{"formula": "HfZrS2Se2", "sg": "C2/m", "case": "sheet, 2 layers", "xc": "rVV10", "ionization potential [eV]": 6.00}
{"formula": "Ag2SiTe3(010) slab", "sg": "Cc, No. 9", "case": "slab thickness = 19.9 Å", "xc": "r2SCAN", "ionization potential [eV]": 5.18}
{"formula": "AlGaSrSe4(100) slab", "sg": "P4/nbm, No. 125", "case": "slab thickness = 3.8 Å", "xc": "LDA", "ionization potential [eV]": 5.93}
{"formula": "VK2Br6(001) slab", "sg": "C2/m, No. 12", "case": "slab thickness = 17.8 Å", "xc": "HSE06", "ionization potential [eV]": 6.85}
{"formula": "NiBaF4(010) slab", "sg": "Cmc21, No. 36", "case": "slab thickness = 7.2 Å", "xc": "HSE06", "ionization potential [eV]": 8.16}
{"formula": "TiMgN2(11-20) slab", "sg": "R-3m, No. 166", "case": "slab thickness = 13.5 Å", "xc": "PBEsol", "ionization potential [eV]": 4.07}
{"formula": "Cd4NaP3(11-20) slab", "sg": "R-3m, No. 166", "case": "slab thickness = 4.3 Å", "xc": "r2SCAN", "ionization potential [eV]": 3.68}
{"formula": "Pb2GeBr6", "sg": "P-31m, No. 162", "case": "two-dimensional crystal, 1L nanosheet", "xc": "rVV10", "ionization potential [eV]": 6.95}
{"formula": "MgHgTe2", "sg": "I-42d", "case": "(110) surface, 6.8 Å film", "xc": "r2SCAN", "ionization potential [eV]": 5.53}
{"formula": "MgAs2O6(11-20) slab", "sg": "P-31m, No. 162", "case": "slab thickness = 7.2 Å", "xc": "r2SCAN", "ionization potential [eV]": 7.95}
{"formula": "NbRbCl6(11-20) slab", "sg": "R-3m, No. 166", "case": "slab thickness = 4.8 Å", "xc": "r2SCAN", "ionization potential [eV]": 7.82}
{"formula": "LaAs2", "sg": "P21/c", "case": "(001) surface, 20.3 Å film", "xc": "LDA", "ionization potential [eV]": 3.61}